First-principles data

According to DFT (PBE), a sheet of Sn2SiGeSe2S6 has an average nearest-neighbour interatomic distance of 2.442 Å, a distance between the outermost atomic planes of 3.134 Å, a lattice parameter a of 7.172 Å, a unit-cell parameter b of 7.173 Å, a mean interatomic distance between selenium and its 3 nearest neighbouring atoms of 2.600 Å and a mean interatomic distance between sulfur and its 3 nearest neighbouring atoms of 2.506 Å. At the DFT-LDA level, ordered CdS0.5Te0.5(11-20) surface in P3m1, trigonal (6.5-Å-thick slab) shows an average nearest-neighbour interatomic distance of 2.529 Å, a separation of the film's two opposite outermost atomic planes of 4.977 Å and a minimum atomic pair distance r_min of 2.431 Å. At the DFT (PBE) level, the (110) surface of FeAl in Pm-3m (8.1 Å film) shows an average nearest-neighbour interatomic distance of 2.513 Å, a separation of the film's two opposite outermost atomic planes of 6.630 Å and a minimum atomic pair distance r_min of 2.505 Å. According to PBE+D3(BJ), a sheet of ZrTiSeS5 in Pm (1 layer) has an average nearest-neighbour interatomic distance of 2.343 Å, a distance between the outermost atomic planes of 6.047 Å, a lattice parameter a of 3.522 Å and a unit-cell parameter b of 4.994 Å.